First-principles data

Crystal	Space group	Case	Theory	Remark	Ionization potential (IP) [eV]
AgInGeO4(100) surface	I-4	slab thickness = 8.1 Å	r2SCAN	-	7.27
HgZnSSe(11-20) surface	R3m	slab thickness = 8.1 Å	LDA	-	5.90
RbLi2YCl6	R-3	(11-20) surface, 6.5 Å film	PBEsol	-	7.00
ScGaN2(010) surface	Cm	slab thickness = 8.4 Å	HSE06	-	4.77
In5P2As3(100) surface	C2	slab thickness = 14.2 Å	HISS	-	5.06
Ca4N2BrI	R-3m	(11-20) surface, 5.6 Å film	PBEsol	-	3.07
AuAsTe(001) surface	C2/m	slab thickness = 13.1 Å	HSE06	-	4.82
InSbGeTe4	R3m	2D sheet, 1-layer	r²SCAN+rVV10	doubtful	4.90
MgCu2SnSe4	Pmn21	(110) surface, 10.6 Å film	HISS+SOC	-	5.81
LiCNS	Pnma	(010) surface, 3.6 Å film	vdW-DF3-opt2	-	6.65
In3Ga3SSe5	-	2D sheet	HSE12	-	6.44
KBr2(010) surface	C2/m	slab thickness = 7.4 Å	r2SCAN	-	6.12